dissociation of adsorbed HCOO into adsorbed HCO and O on Cu(111) by rev-vdW-DF2 => d(C–O) at the transition state for the bond being cleaved 2.12 angstrom, TS imaginary mode frequency with a frozen slab (absolute value) 164 1/cm, net QTAIM charge on the adsorbate in the transition state -1.11 e, ZPE correction to the forward barrier -0.09 eV
surface reaction COH_ads → OH_ads + C_ads over Mo(111) by rev-vdW-DF2 => d(C–O) at the transition state for the bond being cleaved 1.85 angstrom, TS imaginary mode frequency with a frozen slab (absolute value) 317 1/cm, net QTAIM charge on the adsorbate in the transition state -1.34 e, ZPE correction to the forward barrier -0.04 eV
surface reaction CH₃NC(CH₃)(O)NCH₃(ads) → Me-amd(ads) + O(ads) on Ru(101̄1), Me-amd: N,N'-dimethylacetamidinate by rev-vdW-DF2 => d(C–O) at the transition state for the bond being cleaved 1.77 angstrom, TS imaginary mode frequency with a frozen slab (absolute value) 490 1/cm, net QTAIM charge on the adsorbate in the transition state -1.15 e, ZPE correction to the forward barrier -0.05 eV